Calculated properties

| crystal | symmetry | system | theory | result | measured |
|---|---|---|---|---|---|
| BiO | R-3m | - | LDA | mass per unit volume 9.70 g/cc; Fermi-level density of states 0.18 per eV per atom | - |
| tetragonal NaLaTa2O7 | No. 119 | - | r²SCAN | mass per unit volume 6.54 g/cc; decomposition energy (negative if stable) 58 meV atom⁻¹; cohesive energy 6.89 eV/atom | - |
| cubic ScMo3C4 | No. 221 | - | PBE | mass per unit volume 7.43 g/cc; decomposition energy (negative if stable) 150 meV atom⁻¹; cohesive energy 6.91 eV/atom; Fermi-level density of states 0.43 per eV per atom | - |
| Cs3SbO4 | Pnma | - | r²SCAN+rVV10 | mass per unit volume 4.89 g/cc; decomposition energy (negative if stable) -164 meV atom⁻¹; cohesive energy 3.83 eV/atom | - |
| K3GeF7 | P4/mbm | - | r²SCAN | mass per unit volume 3.18 g/cc; decomposition energy (negative if stable) 9 meV atom⁻¹; cohesive energy 4.12 eV/atom | - |
| tetragonal ThAsSe | No. 129 | - | r²SCAN | mass per unit volume 8.74 g/cc; decomposition energy (negative if stable) 9 meV atom⁻¹; cohesive energy 5.42 eV/atom; Fermi-level density of states 0.32 per eV per atom | - |
| monoclinic Ga2S3 | No. 12 | spin-unpolarized | r²SCAN+rVV10 | mass per unit volume 3.40 g/cc; cohesive energy 3.80 eV/atom | Ga2S3 (Cc): cohesive energy = 3.92 eV per atom (heats of formation); Ga2S3 (monoclinic, wurtzite superstructure, Cc): density = 3.77 g/cm³ |
| BaNbO2N | P31 | - | r²SCAN | mass per unit volume 6.45 g/cc; decomposition energy (negative if stable) -48 meV atom⁻¹; cohesive energy 6.33 eV/atom | - |
| monoclinic Na2Sr2Ti4VSi2O16(PO4) | No. 5 | - | r²SCAN | mass per unit volume 3.76 g/cc; cohesive energy 6.14 eV/atom | - |
| cubic La2CuZn | No. 225 | - | PBEsol | mass per unit volume 6.98 g/cc; Fermi-level density of states 1.25 per eV per atom | - |
| Li2MgSbH | R3m | - | r²SCAN | mass per unit volume 2.64 g/cc; decomposition energy (negative if stable) 140 meV atom⁻¹; cohesive energy 2.42 eV/atom | - |
| Na2HgSiS4 | I-4 | - | r²SCAN | mass per unit volume 3.44 g/cc; decomposition energy (negative if stable) 27 meV atom⁻¹; cohesive energy 3.32 eV/atom | - |
| rhombohedral Ca2HfP2Br2 | No. 166 | - | r²SCAN+rVV10 | mass per unit volume 4.59 g/cc; decomposition energy (negative if stable) 39 meV atom⁻¹; cohesive energy 4.81 eV/atom | - |
| orthorhombic BaRhH2 | No. 63 | - | r²SCAN+rVV10 | mass per unit volume 5.85 g/cc; decomposition energy (negative if stable) 54 meV atom⁻¹; cohesive energy 3.68 eV/atom; Fermi-level density of states 0.18 per eV per atom | - |
| K5As4 | C2/m | - | r²SCAN | mass per unit volume 2.84 g/cc; decomposition energy (negative if stable) -12 meV atom⁻¹; cohesive energy 2.33 eV/atom; Fermi-level density of states 0.20 per eV per atom | - |
| monoclinic Li2ZnUO4 | No. 8 | - | r²SCAN+U | mass per unit volume 7.02 g/cc | - |
| zinc-blende GaAs | F-43m | - | r²SCAN | mass per unit volume 5.28 g/cc; decomposition energy (negative if stable) -454 meV atom⁻¹; cohesive energy 3.31 eV/atom | density = 5.32 g/cm³ (semi-insulating), cohesive energy = 146 kcal/mol (ZnS type, atomization enthalpy at 298 K, thermochemical cycle) |
| monoclinic Rb2Ge2O5 | No. 15 | - | r²SCAN+rVV10 | mass per unit volume 4.17 g/cc; decomposition energy (negative if stable) 13 meV atom⁻¹; cohesive energy 4.62 eV/atom | - |
| rhombohedral Sc2Be2P3 | No. 166 | - | r²SCAN | mass per unit volume 3.08 g/cc; decomposition energy (negative if stable) 0 meV atom⁻¹; cohesive energy 4.79 eV/atom; Fermi-level density of states 0.18 per eV per atom | - |
| ZrMnAs | P-62m | - | r²SCAN | mass per unit volume 7.32 g/cc; decomposition energy (negative if stable) 26 meV atom⁻¹; cohesive energy 4.79 eV/atom; Fermi-level density of states 0.51 per eV per atom | - |
| monoclinic Mg2NbN3 | No. 8 | - | r²SCAN | mass per unit volume 4.82 g/cc; decomposition energy (negative if stable) 21 meV atom⁻¹; cohesive energy 5.26 eV/atom | - |
| rhombohedral PmInTe2 | No. 166 | - | r²SCAN | mass per unit volume 6.04 g/cc; decomposition energy (negative if stable) 20 meV atom⁻¹ | - |
| orthorhombic ordered Sc0.2In0.8N | No. 36 | - | r²SCAN | mass per unit volume 6.22 g/cc; decomposition energy (negative if stable) 62 meV atom⁻¹; cohesive energy 4.21 eV/atom | - |
| trigonal Y2CI2 | No. 164 | - | r²SCAN+D4 | mass per unit volume 5.39 g/cc; decomposition energy (negative if stable) -11 meV atom⁻¹ | - |